Simulation summary

amorphous mixed oxide of indium, gallium and zinc in the atomic proportions 2:1:1, O atom (bonded to 4 In at 2.07 to 2.33 Å), pristine structure from quench run 6 / r²SCAN (remark: such values missed their lab check; a learned potential made the glass; the sign means little, as η is near 1) / ¹⁷O quadrupolar coupling constant C_Q: -2.55 MHz / electric-field-gradient (EFG) asymmetry η: 0.97
the reaction (EtCp)* → cyclo[C(CHCH3)CHCHCHCH]* + H* on Ni/Si-terminated NiSi(111) / rev-vdW-DF2 (remark: this method missed its lab check; the barrier may be too low, as DFT didn't follow the whole path) / activation energy from the adsorbed reactant: 1.30 eV
aqueous cleavage of the Ga-O bond of Ga(OH)2(H2O)-OSn(OH)3 (a cluster model of an oxide of In, Ga, Zn or Sn, such as IGZO or ITO) by oxalic acid, 3 added explicit waters, c(etchant) = 1 mol/L, via initial addition of the new group to the metal / ωB97M-V/C-PCM//B3LYP-D4 (remark: this method missed its lab check; the change with temperature is unreliable; the metal has fewer neighbors than in many solids, so may react far more easily than its film; the metal may hold too few waters; ωB97M-V's barriers on metals are below measured ones; forms with a further bridge, which can be much lower, were left out) / log₁₀(k_TST/s⁻¹) per bond (80 °C, [etchant] = 1 M): 3.6
dmap adsorbed on Al-terminated θ-CuAl2(001), dmap: 1-dimethylamino-2-propoxide / rev-vdW-DF2 / shortest interfacial O–Al bond, adsorbate O to surface Al: 1.86 Å / shortest interfacial N–Al bond, adsorbate N to surface Al: 2.21 Å / length of the C–C bond in the adsorbed state: 1.52 Å / intramolecular C–O bond length of the adsorbed species: 1.45 Å / longest C-N bond length in the adsorbate: 1.49 Å
B3-type ZnO with Be at 33.3% cation-site occupancy, fully relaxed, single Zn32Be16O48 SQS / HSE06 on r²SCAN+rVV10 geometries (remark: this method missed its lab check) / calculated VBM–CBM gap (counting any defect levels): 3.58 eV
gas-phase abstraction Cu(iPr-amd) + H → Cu(CH3CH(CH2)NC(CH3)NCH(CH3)CH3) + H2, iPr-amd: N,N'-diisopropylacetamidinate / transition-state theory with Eckart tunneling on ωB97M-V//ωB97X-D3(BJ) (remark: not checked against measurements; the pair may be trapped as a complex) / log10 of the fraction of collisions leading to reaction at 100 °C (high-pressure limit): -4.9 / log10 of the fraction of collisions leading to reaction at 200 °C (high-pressure limit): -4.6 / log10 of the fraction of collisions leading to reaction at 300 °C (high-pressure limit): -4.3 / log10 of the fraction of collisions leading to reaction at 400 °C (high-pressure limit): -4.1
gas-phase reaction BF3 + HCl → BClF2 + HF / CCSD(T)//ωB97X-D3(BJ) / enthalpy of reaction at 298 K: 67.1 kJ mol⁻¹
gas-phase oxidative addition RhCp + H2 → RhH2Cp / ωB97X-D3(BJ) / H···H separation in the product (cleaved bond): 1.82 Å / Mayer bond index of the former H–H bond in the product: 0.05 / r(Rh–H) for the bond formed in the product: 1.55 Å / Mayer bond order between the newly bonded Rh and H atoms in the product: 0.88 / Hirshfeld charge at the Rh center of the product: 0.25 e
aqueous [Ru(C2H4N4)(OH)(H2O)4]²⁺, octahedral, doublet, ligand bound by 1 ring N, protonated at ring N; ligand, in any protonation state: 3-amino-1,2,4-triazole / B3LYP-D4/C-PCM with no outer waters / harmonic wavenumber of the highest-frequency mode: 3801 1/cm
two H atoms trapped in an O vacancy in low-density amorphous InGaZnO4 (ρ = 4.75 g/cm³), avg. over sites / r²SCAN (remark: a learned potential made the glass; not checked against measurements; the RPA puts such levels lower in energy) / (+2/0) charge transition level below the CBM: -0.34 eV / energy of the conduction band minimum relative to the (+2/0) transition level, after any downhill hop at each charge: -0.28 eV
amorphous HfO2 between TiN(001) electrodes with 5.2 more O per nm², Hf atom (bonded to 7 O at 2.07 to 2.36 Å; 2.9 Å from the defect's centre; 2.7 Å into the amorphous HfO2 from the electrode's outer plane) at O on N's site (in the electrode's outer plane) in a stack / LAK ΔSCF on r²SCAN geometries (remark: atoms' shifts narrowly missed their lab check; one small model of the interface; the stack has a lower, rebuilt form; the frozen core made Hf's shifts 21% too large in test molecules) / Hf 4f chemical shift relative to the same atom in the absence of the defect: 0.00 eV
Zr-doped wurtzite AlN with Zr on 12.5% of cation sites and charge-compensating vacancies on 4.17% of cation sites, unstressed single-domain crystal, disorder represented by a single Al40Zr6N48 quasirandom cell / LDA (remark: not checked against measurements) / second-order elastic constant C11: 326 GPa / second-order elastic constant C12: 144 GPa / second-order elastic constant C13: 116 GPa / second-order elastic constant C33: 257 GPa / second-order elastic constant C44: 101 GPa
a free-standing (001) film of 3 cation layers cut from rutile (P42/mnm) GeO2, bare, held to its symmetry / r²SCAN+rVV10 (remark: not checked against measurements; keeps its phase only while its symmetry is held) / mean cation Bader charge Q_B in cation layer 1 from the surface, averaged over the upper and lower faces: 2.34 e / mean cation Bader charge Q_B in cation layer 2 from the surface, averaged over the upper and lower faces: 2.46 e
SiO2 on the {0001} faces of 4H-SiC, O atom (bonded to 2 Si at 1.58 to 1.75 Å with an angle of 155°; 2.3 Å from the defect's centre; 1.6 Å into the amorphous SiO2 from the interface at the C face (000-1) of 4H-SiC) at interstitial H (charge -1; 1.7 Å into the amorphous SiO2 from the interface at the C face (000-1) of 4H-SiC) in a stack / HSE06 ΔSCF (remark: atoms' shifts narrowly missed their lab check; one small model of the interface; atoms move off their sites) / O 1s binding energy shift relative to the average inside the defect-free amorphous SiO2: -2.19 eV
neutral Cl atom interacting with a neutral Ru atom in vacuum, pair energy minus the sum of the isolated-atom energies, lowest state found / scalar-relativistic r²SCAN (remark: not checked against measurements) / energy relative to the separated atoms at R = 0.6 Å: 779.1 eV / energy relative to the separated atoms at R = 0.7 Å: 473.1 eV / energy relative to the separated atoms at R = 0.8 Å: 290.0 eV / energy relative to the separated atoms at R = 0.9 Å: 174.2 eV / energy relative to the separated atoms at R = 1 Å: 105.6 eV / energy relative to the separated atoms at R = 1.1 Å: 64.79 eV
HfO2/SiO2 on Si(001) (model 2), O atom (bonded to 2 Si at 1.64 to 1.65 Å with an angle of 149°; 1.7 Å from the defect's centre; at the Si/SiO2 interface at the channel's upper face) at a Si dangling bond (backed by two Si and one O) (charge 0; spin moment 1 μB; 0.6 Å into the Si from the Si/SiO2 interface at the channel's upper face) in a stack / r²SCAN ΔSCF on HSE06 geometries (remark: atoms' shifts narrowly missed their lab check; one small model of the interface; the mean of any spin-split line) / O 1s binding energy shift with respect to the average peak position within the amorphous SiO2 on top of the channel without the defect: -1.25 eV
W substituting for one Mo atom at a depth of 4.4 Å in Mo(110) / BEEF-vdW on rescaled rev-vdW-DF2 geometries (remark: the same calculation in rev-vdW-DF2 missed its lab check on pure metals) / reaction energy ΔE for host + W(s) → W-substituted host + Mo(s): 0.00 eV
an isolated pair of neutral V and Ga atoms, lowest electronic state found, relative to the separate atoms / scalar-relativistic PBE0 (remark: not checked against measurements) / energy relative to the separated atoms at R = 1.2 Å: 39.00 eV / energy relative to the separated atoms at R = 1.3 Å: 25.50 eV / energy relative to the separated atoms at R = 1.4 Å: 16.95 eV / energy relative to the separated atoms at R = 1.5 Å: 11.04 eV / energy relative to the separated atoms at R = 1.6 Å: 7.072 eV / energy relative to the separated atoms at R = 1.8 Å: 2.185 eV
slab of Si(100)-(2×1) with each dimer atom capped by one Cl and 3.4 caps per nm² subsequently exchanged for F, recoil ejection of SiF from the surface, entire SiF fragment knocked perpendicularly away from the surface, initially held by 3 Si–Si bonds with its Si atom 1.93 Å lower than the highest atom, lateral cell area 1.18 nm², 0 K / RPBE on r²SCAN geometries (remark: the same calculation in r2SCAN missed its lab check on differences between elements' cohesive energies) / frozen-fragment dissociation energy for loss of neutral SiF: 5.47 eV
calcium monosilicide [Cmcm, #63], Ca–vacancy pair on the Si sublattice / r²SCAN (remark: not checked against measurements; uses lower magnetic states in which it wasn't relaxed) / binding energy of the complex for Si vacancy and Ca on Si's site (isolated defects minus complex): 1.12 eV
aqueous cleavage of the Sn-O bond of Sn(OH)3-OZn(OH)(H2O)2 (a cluster model of an oxide of In, Ga, Zn or Sn, such as IGZO or ITO) by HF with H3O⁺, microsolvated by 3 additional H2O, c(preassociated etchant) = 1 mol/L, entering ligand first adds to the metal center / r²SCAN-D4/SMD//B3LYP-D4 (remark: this method missed its lab check; the metal has fewer neighbors than in many solids, so may react far more easily than its film; the metal may hold too few waters; ωB97M-V's barriers on metals are below measured ones; forms with a further bridge, which can be much lower, were left out) / activation free energy at 25 °C (largest rise from the reactants or any earlier minimum): 32.0 kJ mol⁻¹ / log10 of the reaction rate per bond in 1/s from the Eyring equation at 25 °C with the preassociated etchant complex at 1 M: 7.2
gaseous Ti(NMe2)(OH)2, name: (dimethylamido)dihydroxotitanium / binary-encounter-Bethe (BEB) theory on Hartree-Fock orbitals with an ωB97M-V threshold (remark: not checked against measurements; Hartree-Fock's electronic state may differ from DFT's) / total cross section for ionization by electron impact at 8 eV: 0.159 Å² / total cross section for ionization by electron impact at 10 eV: 0.484 Å² / total cross section for ionization by electron impact at 12 eV: 0.898 Å² / total cross section for ionization by electron impact at 15 eV: 2.07 Å² / total cross section for ionization by electron impact at 20 eV: 5.02 Å² / total cross section for ionization by electron impact at 30 eV: 9.60 Å²
gas-phase reaction V(NtBu)(OtBu)3 → V(NtBu)(OH)(OtBu)2 + Me2C=CH2 / ωB97M(2)//PBE0-D3(BJ) (remark: not checked against measurements) / reaction enthalpy at 298 K: 81.9 kJ mol⁻¹
(0001) face of beta-Si3N4 bearing 6.0 NH2 and 6.0 NH species per square nanometre, C atom (in C2F3O2, which has no bond to the surface; bonded to 3 F and C) of reacted CF3COOH (split into C2F3O2 (with no bond to the surface) and H (on N)), 0.67 nm⁻² coverage / HSE06 ΔSCF on r²SCAN+rVV10 geometries (remark: its lab check passed, but had no case like this; other products may be lower) / BE(C 1s) relative to E_vac of the surface prior to adsorption (single-line experimental calibration): 296.27 eV
gaseous RhOBr2, name: dibromooxorhodium / ωB97M-V//ωB97X-D3(BJ) / electronic energy of the quartet relative to the doublet: 0.61 eV
additional antimony atom in the amorphous TaN matrix, initial guess: largest voids, structure relaxed, mean across sites / PBEsol on r²SCAN geometries (remark: not checked against measurements; a learned potential made the glass) / solution energy relative to bulk Sb: 1.48 eV
gas-phase reaction [VI4]2 → 2 VI4 / r²SCAN-D4//PBE0-D3(BJ) (remark: not checked against measurements; a ground state's spin is unsure; the dimer is a loose pair) / ΔH_298K of dissociation: 15.0 kJ mol⁻¹
lutetium cobalt carbide (LuCoC2) [Amm2, #38], r2SCAN-optimized geometry with lattice parameters a < b < c / r²SCAN / average carrier speed at the Fermi level: 2.96 ×10⁵ m/s
amorphous mixed oxide of indium, gallium and zinc in the atomic proportions 3:1:1, In atom (bonded to 5 O; 3.87 Å from the defect) at an O vacancy (charge +2; the missing O was bonded to 2 In and 2 Zn; nearest metals In at 2.0 Å, Zn at 2.3 Å, Zn at 2.3 Å, In at 3.0 Å and Zn at 3.4 Å) / r²SCAN (remark: not checked against measurements; a learned potential made the glass; includes a lasting rearrangement of the glass; without the cell's charged background, about 0.2 eV higher per unit of positive charge; with the core hole its sign may differ) / In 1s binding energy shift in the initial-state approximation, relative to the In mean in the pristine film: 0.43 eV / change in the atom's initial-state In 1s binding energy on introducing the defect: 0.17 eV
interstitial Sb in a-SiN:H with 20 at.% H, total cell charge 0, mean over cells of the lowest-energy site / r²SCAN+rVV10 on r²SCAN geometries (remark: not checked against measurements; the glass is a bond-switching model) / solution energy relative to bulk Sb: 1.62 eV / E_sol (ref. free Sb atom): -1.17 eV
Pt(MeCp)Me3 adsorbed on bare α-Al2O3(0001), molecularly adsorbed at 0.73 per nm² / r²SCAN+rVV10 / net atoms-in-molecules (Bader) charge on the adsorbate: 0.03 e / adsorption-induced change in vacuum level, ΔE_vac: -0.43 eV
wurtzite AlN [P63mc], As on N's site / r²SCAN with HSE06 band edges (remark: an unsure finite-size correction; the host's gap may be too narrow) / (+3/+2) charge transition level above the VBM: 0.36 eV / (+3/+2) charge transition level below the CBM: 5.23 eV